DFT results

PBEsol run on (100)-oriented GeSc2SeTe3 surface (Imm2), d_slab = 14.3 Å finished: electron affinity (EA) = 4.37 eV
PBEsol run on HfO4Zr (I-4m2) finished: calculated width of the largest electronic gap close to E_F = 3.957 eV, calculated occupied-unoccupied gap = 3.957 eV
PBE run on tetragonal lead titanate (P4mm), Ti_i^×, relative to the pure elements, supercell of 30 atoms (remark: doubtful: it includes the strain energy of another functional's geometry) finished: ΔE_f = 2.22 eV
PBEsol run on SeTeW, Nb_W in a sheet, 14.3% Nb doping (remark: doubtful) finished: work function φ = 4.76 eV
optB86b-vdW run on (100)-oriented CoLaSi surface (P4/nmm), d_slab = 4.0 Å finished: electron affinity (EA) = 3.09 eV
PBE+D3(BJ) run on InGaSbAs (R3m), (11-20) surface, 4.4 Å film finished: calculated lowest direct bandgap = 1.476 eV
PBE run on (111)-oriented L12 Fe3Ga surface, d_slab = 6.2 Å finished: calculated electronic band gap = 0.00 eV
LDA run on AlB2GaN4 (P3m1), C_N (next to 1 B), 1 in every 16 substituted finished: calculated width of the largest electronic gap close to E_F = 2.616 eV, calculated occupied-unoccupied gap = 0.000 eV